Calculated properties

| Compound | Symmetry | Case | Theory | Result |
|---|---|---|---|---|
| ScIn₂N₃ | P3m1 | +2% (0001) biaxial strain | PET-MAD-S 1.6 (machine-learned potential) | strain energy 9.998 meV/atom; avg. in-plane stress (+ = tension) 5.119 GPa |
| Sc₄Sb₃As | Pm3̄m | - | PET-OMAD-S (machine-learned potential) | modulus of rigidity (Hill average) 38.69 GPa; aggregate Young's modulus Y (VRH) 98.81 GPa; highest zone-center phonon frequency of the computed cell 238.3 cm⁻¹; ΔH_mix relative to ScSb (Fm3̄m) and ScAs (Fm3̄m) 43.05 meV/atom; Voigt-Reuss-Hill Poisson ratio ν_VRH 0.277; longitudinal wave velocity of the polycrystalline aggregate 4.772 km s⁻¹ |
| Ta4W3 | I4/mmm | - | EAM (force field) | modulus of rigidity (Hill average) 96.66 GPa; aggregate Young's modulus Y (VRH) 254.7 GPa; C11 331.2 GPa; C12 182.1 GPa; C13 182.3 GPa; C33 338.1 GPa |
| SrZn₂AlSi | Imm2 | - | optB86b-vdW | formation energy per atom -0.35 eV/atom |